DFT results

## Ca₆S₂Se₃Te (C2/m)
HSE06 results
calculated band gap Eg: 2.82 eV

## HMgSbSr (P3m1)
MACE-MPA-0 (machine-learned potential) results
formation energy: -0.67 eV atom⁻¹